{"formula": "4H-SiC", "case": "O in an interstitial position (O_i), 4H phase, 1 × 10^20 cm^-3 of defects with charge -2, ignoring scattering by free carriers, mean over crystal directions", "xc": "PBEsol (partly with r2SCAN force constants) + T-matrix and Boltzmann transport", "remark": "the same calculation in r2SCAN missed its lab check on dopants that give free carriers; the defect's scattering is probably a little low", "lattice thermal conductivity at 300 K (free paths limited by boundaries to 20 nm) [W/(m K)]": 25.6, "lattice thermal conductivity at 300 K (free paths limited by boundaries to 100 nm) [W/(m K)]": 59.1, "lattice thermal conductivity at 300 K (free paths limited by boundaries to 1000 nm) [W/(m K)]": 128}